Computed values

Formula	Space group	Functional	Remark	ΔEf [eV per atom]
Cd2SnO4 (cadmium tin oxide)	Fd-3m, cubic	DFT (PBEsol)	doubtful: it includes the strain energy of another functional's geometry	-1.29
ordered GeS0.5Se0.5	Pmn21, orthorhombic	DFT (r2SCAN)	doubtful: it includes the strain energy of another functional's geometry	-0.21
KAlHf2O6	P4/mmm	DFT-LDA	doubtful: it includes the strain energy of another functional's geometry	-2.86
W3TaSi8	Immm	DFT (PBEsol)	-	-0.46